PBEsol run on sodium tetrachlorogallate [P2₁2₁2₁, orthorhombic], potassium-on-sodium substitution (K_Na), 1 out of 4 finished: ΔE_sub = -0.55 eV
MS-B86bl run on SSe₃TaW [P3m1, trigonal], gallium-on-tungsten substitution (Ga_W) (next to 6 Se), 1 out of 6 (remark: doubtful: it includes the strain energy of another functional's geometry) finished: ΔE_sub = 3.47 eV
HSE06 run on copper monoxide [P4₂/mmc, tetragonal], gallium-on-copper substitution (Ga_Cu), 1 out of 16 finished: ΔE_sub = -2.12 eV
vdW-DF3-opt1 run on BiBrO₂Sr [P2₁/m, monoclinic], antimony-on-bismuth substitution (Sb_Bi), 1 out of 6 finished: ΔE_sub = -0.20 eV
LDA run on Rh₃Sc₂Y [P4/mmm, tetragonal], gold-on-rhodium substitution (Au_Rh) (13-fold site), 1 out of 12 (remark: doubtful: it includes the strain energy of another functional's geometry) finished: ΔE_sub = 0.34 eV
rev-vdW-DF2 run on Pd6CuBi [P4/mmm], Sb substituting for Bi, 1 in 4 (remark: doubtful: it includes the strain energy of another functional's geometry) finished: ΔE_sub = -0.48 eV
PBEsol run on MgCd3SeTe3 [Amm2], S substituting for Se, 1 in 4 finished: ΔE_sub = -0.01 eV
PBEsol run on SiC [P3m1], Se substituting for C (site 5 of 5), 1 in 20 finished: ΔE_sub = 3.47 eV